formula & space group & functional & remark & bulk modulus B$_0$ [GPa] \\
\hline
Mn3Co2 & C2/c & PET-OMat-S (machine-learned potential) & - & 142 \\
GaCo$_5$C$_2$ & #71 & MACE-MPA-0 (machine-learned potential) & not the ground state & 201 \\
Rh7Pt2 & P-31m & PET-MAD-S 1.6 (machine-learned potential) & - & 244 \\
Zn$_2$Li$_2$Rb$_2$TeS$_3$ & #5 & MACE-MPA-0 (machine-learned potential) & - & 23 \\
Zn$_2$RuTi$_3$ & #123 & GGA-PBEsol & - & 154 \\
SrZnO2 & Pna21 & MACE-MPA-0 (machine-learned potential) & - & 76 \\
Zn$_2$Cd$_3$Se$_3$TeS & #8 & Stillinger-Weber (force field) & - & 62 \\
Ca$_2$Cs$_4$Cl$_4$I$_3$Br & #38 & PET-OMAD-S (machine-learned potential) & - & 16 \\